compound, system, theory, remark, segregation energy relative to the same defect in bulk Al₃Sc (negative = favourable) [eV]
diffusion of the pair of substitutional Mn and a vacancy on Al sites along the Σ3 (112)[1-10] symmetric tilt grain boundary in L12 Al3Sc, -, RPBE, not checked against measurements, -0.38
diffusion of the interstitial N along the coincidence interface of Al3Sc(111) with Ti(0001), "1:4 surface cells in registry, relative rotation 0°, titanium strained by -1.6% and -1.6%", r2SCAN meta-GGA, this method missed its lab check; an idealized interface; the defect probably lies lower away from the interface, -1.71
diffusion of the pair of substitutional Ta and a vacancy on Al sites along the coincidence interface of Al3Sc(111) with O-terminated α-quartz SiO2(0001), "matched at 3:4 surface cells, rotated by 30°, SiO2 strained by 1.7% and 1.7%", RPBE, the same calculation in r2SCAN missed its lab check; an idealized interface; a lower structure may exist, -2.28
diffusion of the interstitial N along the coincidence interface of Al3Sc(111) with N-terminated wurtzite AlN(000-1), "4:13 surface unit cells, twist angle 13.9°, in-plane strain in AlN of 3.2% and 3.2%", RPBE, the same calculation in r2SCAN missed its lab check; an idealized interface, -1.41
diffusion of the pair of substitutional Cl and a vacancy on Al sites along the coincidence interface of Al3Sc(111) with Ru(0001), "3:13 surface cells in registry, relative rotation 16.1°, ruthenium strained by 2.7% and 2.7%", RPBE, the same calculation in r2SCAN missed its lab check; an idealized interface, -1.08
diffusion of the interstitial N along the coincidence interface of Al3Sc(111) with Ta-terminated WC-type TaN(0001), "1:4 surface unit cells, twist angle 0°, in-plane strain in TaN of -1.6% and -1.6%", RPBE, the same calculation in r2SCAN missed its lab check; an idealized interface, -0.35